First-principles data

Crystal & Space group & Case & Method & Remark & Electron work function [eV] & experimental value \\
\hline
AgCu$_2$Sn & Pmn2$_1$ & (100) face, film 8.9 angstroms in thickness & DFT-PBE & - & 4.6 & - \\
Nb6AsP5 & Imm2 & (010) surface, 5.0 Å film & DFT-r2SCAN & - & 4.5 & - \\
Pb3C2Ge & P3m1 & (11-20) surface, 6.0 Å film & DFT-PBEsol & - & 3.6 & - \\
orthorhombic manganese phosphide & Pnma & (001) face, film 8.8 angstroms in thickness & DFT (LDA) & - & 5.0 & - \\
FeSb2 & Pnnm & (010) surface, 16.3 Å film & DFT-PBE & - & 4.7 & - \\
ZnBi$_2$Se$_4$ & - & arsenic dopant on a selenium site ($\mathrm{As_{Se}}$) (next to 3 Zn) in a sheet, 25% As doping & DFT-PBE & doubtful & 5.5 & - \\
SnSi$_2$ & I4$_1$/amd & (110) face, film 3.5 angstroms in thickness & DFT (LDA) & - & 4.6 & - \\
LaNiSi & I4$_1$md & (110) face, film 7.3 angstroms in thickness & DFT (LDA) & - & 3.6 & - \\
PdNi2 & P-3m1 & (11-20) surface, 6.5 Å film & DFT-PBEsol & - & 4.7 & - \\
HfPtSi & Pnma & (010) face, film 7.7 angstroms in thickness & revPBE & - & 4.4 & - \\
Ti$_6$GaAl$_5$ & C2/m & (001) face, film 5.9 angstroms in thickness & DFT-PBEsol & - & 4.1 & - \\
Li$_2$AgGe & Fm$\bar{3}$m & (110) face, film 8.7 angstroms in thickness & rev-vdW-DF2 & - & 3.6 & - \\
copper & - & (0001)-oriented film, approximately 10 Å thick & DFT-PBEsol & - & 4.9 & - \\
MnP-type platinum silicide & - & (100) face, film 11.2 angstroms in thickness & RPBE & - & 4.8 & PtSi (Pnma): work function = 5.4 eV (approximate mid-value of reported values) \\
1T-titanium diselenide & - & free-standing 2D crystal, 4-layer & PBE+D3(BJ) & - & 5.3 & - \\
indium & Im$\bar{3}$m & (111) face, film 8.8 angstroms in thickness & DFT-r2SCAN & - & 4.0 & In (phase not stated): work function = 4.12 eV (polycrystal or average over low-index faces) \\